Calculated properties

PET-MAD-S 1.6 (machine-learned potential) run on stannite-type Cu2HgSnTe4, +2.25% biaxial strain in (001), no Poisson relaxation finished: frequency of the lowest Γ-point optical mode (negative values denote imaginary frequencies) = 42.84 cm⁻¹
DFT (PBEsol) run on D022 VPt3 [I4/mmm], +1% biaxial strain in the (100) plane finished: frequency of the lowest Γ-point optical mode (negative values denote imaginary frequencies) = 110.8 cm⁻¹
DFT (r2SCAN) run on chalcopyrite AgInS2 [I-42d] finished: frequency of the lowest Γ-point optical mode (negative values denote imaginary frequencies) = 31.68 cm⁻¹
hybrid DFT (HSE06) run on 3C-BaOsO3 finished: frequency of the lowest Γ-point optical mode (negative values denote imaginary frequencies) = 127.0 cm⁻¹
rigid-ion Morse (force field) run on akimotoite (MgSiO3) [R-3], +6.75% shear, axes [11-20] and [0001] finished: frequency of the lowest Γ-point optical mode (negative values denote imaginary frequencies) = 181.6 cm⁻¹
DFT (PBEsol) run on Zn2ScPd2 [C2/m], lattice parameters set to Mg2ScPd2 values finished: frequency of the lowest Γ-point optical mode (negative values denote imaginary frequencies) = 44.18 cm⁻¹
SevenNet-l3i5 (machine-learned potential) run on LuAlSi2 [P-3m1] finished: frequency of the lowest Γ-point optical mode (negative values denote imaginary frequencies) = 60.77 cm⁻¹
BEEF-vdW run on YRhPdIn [F-43m] finished: frequency of the lowest Γ-point optical mode (negative values denote imaginary frequencies) = 95.65 cm⁻¹
SevenNet-l3i5 (machine-learned potential) run on YTa2Si2C [P4/mmm] finished: frequency of the lowest Γ-point optical mode (negative values denote imaginary frequencies) = -230.0 cm⁻¹
DFT (r2SCAN) run on Co2ZrGe2 [I4/mmm], -1.6% biaxial strain in the (110) plane finished: frequency of the lowest Γ-point optical mode (negative values denote imaginary frequencies) = 145.5 cm⁻¹
hybrid DFT (HSE06) run on Ca2Cd3Se4Te [Cm], under uniaxial strain of +0.75% in the [100] direction finished: frequency of the lowest Γ-point optical mode (negative values denote imaginary frequencies) = 15.53 cm⁻¹
DFT (r2SCAN) run on CsCoS2 [Immm], -1.2% uniaxial strain along [001] finished: frequency of the lowest Γ-point optical mode (negative values denote imaginary frequencies) = 22.42 cm⁻¹